Q: What does r2SCAN+rVV10 give for NF3 adsorbed on Si(100)-(2×1), with one F on each dimer atom (coverage 0.85 per nm², intact) (remark: at best metastable, as a reacted form is lower in r2SCAN+rVV10)?
A: The energy cost of deforming the surface to its adsorbed geometry is 0.01 eV, the E_def(adsorbate) is 0.02 eV, the interaction energy of the deformed adsorbate and surface is -0.30 eV, the change in nonlocal dispersion energy on adsorption is -0.17 eV, the change in vibrational zero-point energy (ZPE) due to adsorption is 0.02 eV and the harmonic wavenumber of the highest-frequency adsorbate mode is 1047 cm-1.

Task: estimate the r2SCAN+rVV10 result for WF₆ adsorbed on GaN(10-10) carrying a single NH₂ on every top-layer Ga and a single H on every top-layer N (intact molecule, surface coverage 1.01 nm^-2) (remark: a bond of the surface opens).
Answer: energy cost of deforming the surface to its adsorbed geometry 2.83 eV, E_def(adsorbate) 3.36 eV, interaction energy of the deformed adsorbate and surface -7.79 eV and change in nonlocal dispersion energy on adsorption -0.41 eV

Q: What does r2SCAN+rVV10 give for trisilylamine adsorbed on α-cristobalite SiO2(101) with 4.9 F per nm² (coverage 0.61 per nm², intact)?
A: The energy cost of deforming the surface to its adsorbed geometry is 0.00 eV, the E_def(adsorbate) is 0.01 eV, the interaction energy of the deformed adsorbate and surface is -0.42 eV and the change in nonlocal dispersion energy on adsorption is -0.27 eV.

Task: estimate the r2SCAN+rVV10 result for SiH₂Cl₂ on GaAs(100)-(2×2) capped by As-S mixed dimers (intact molecule, surface coverage 0.78 nm^-2).
Answer: energy cost of deforming the surface to its adsorbed geometry 0.00 eV, E_def(adsorbate) 0.01 eV, interaction energy of the deformed adsorbate and surface -0.54 eV, change in nonlocal dispersion energy on adsorption -0.30 eV, change in vibrational zero-point energy (ZPE) due to adsorption 0.02 eV and harmonic wavenumber of the highest-frequency adsorbate mode 2296 cm-1

Q: What does r2SCAN+rVV10 give for SiHMe3 adsorbed on bare rutile TiO2(110) (intact molecule, surface coverage 0.87 nm^-2) (remark: at best metastable, as a reacted form is lower in r2SCAN+rVV10)?
A: The energy cost of deforming the surface to its adsorbed geometry is 0.09 eV, the E_def(adsorbate) is 0.05 eV, the interaction energy of the deformed adsorbate and surface is -1.08 eV and the change in nonlocal dispersion energy on adsorption is -0.39 eV.

Q: What does r2SCAN+rVV10 give for CH₄ adsorbed on Ge(100)-(2×1) with one SH and one H per dimer, all SH on the same side of the row (intact molecule, surface coverage 0.78 nm^-2)?
A: The energy cost of deforming the surface to its adsorbed geometry is 0.00 eV, the E_def(adsorbate) is 0.00 eV, the interaction energy of the deformed adsorbate and surface is -0.14 eV, the change in nonlocal dispersion energy on adsorption is -0.09 eV, the change in vibrational zero-point energy (ZPE) due to adsorption is 0.03 eV and the harmonic wavenumber of the highest-frequency adsorbate mode is 3143 cm-1.

Q: What does r2SCAN+rVV10 give for Ta(NMe2)5 adsorbed on hydroxylated bixbyite In2O3(111), with 3.4 bridging OH per nm² (intact molecule, surface coverage 0.56 nm^-2) (remark: the gap nearly closes, so it's sensitive to the cell and method; a bond of the surface opens)?
A: The energy cost of deforming the surface to its adsorbed geometry is 0.69 eV, the E_def(adsorbate) is 0.83 eV, the interaction energy of the deformed adsorbate and surface is -2.94 eV and the change in nonlocal dispersion energy on adsorption is -0.85 eV.

Task: estimate the r2SCAN+rVV10 result for W(CO)₆ on an a-HfO₂ slab with a surface density of 6.7 F per nm² (intact molecule, surface coverage 0.84 nm^-2) (remark: one small patch, and a learned potential made the glass; the surface is metastable, as it has a lower form).
Answer: energy cost of deforming the surface to its adsorbed geometry 0.16 eV, E_def(adsorbate) 0.05 eV, interaction energy of the deformed adsorbate and surface -1.20 eV and change in nonlocal dispersion energy on adsorption -0.41 eV

Task: estimate the r2SCAN+rVV10 result for CHF3 adsorbed on bare MgO(100) (coverage 0.71 per nm², intact).
Answer: energy cost of deforming the surface to its adsorbed geometry 0.02 eV, E_def(adsorbate) 0.01 eV, interaction energy of the deformed adsorbate and surface -0.41 eV, change in nonlocal dispersion energy on adsorption -0.16 eV, change in vibrational zero-point energy (ZPE) due to adsorption 0.02 eV and harmonic wavenumber of the highest-frequency adsorbate mode 3144 cm-1

Task: estimate the r2SCAN+rVV10 result for Ru(acac)3 adsorbed on Si0.5Ge0.5(100)-(2×1), with one H on each dimer atom (intact molecule, surface coverage 0.41 nm^-2) (remark: one random arrangement of the alloy).
Answer: energy cost of deforming the surface to its adsorbed geometry 0.02 eV, E_def(adsorbate) 0.03 eV, interaction energy of the deformed adsorbate and surface -0.73 eV and change in nonlocal dispersion energy on adsorption -0.62 eV

Task: estimate the r2SCAN+rVV10 result for SiH₃(NiPr₂) adsorbate on bixbyite Y₂O₃(111) bearing 3.1 bridging F per nm² from fluorination (intact molecule, surface coverage 0.52 nm^-2).
Answer: energy cost of deforming the surface to its adsorbed geometry 0.57 eV, E_def(adsorbate) 2.12 eV, interaction energy of the deformed adsorbate and surface -4.06 eV and change in nonlocal dispersion energy on adsorption -0.56 eV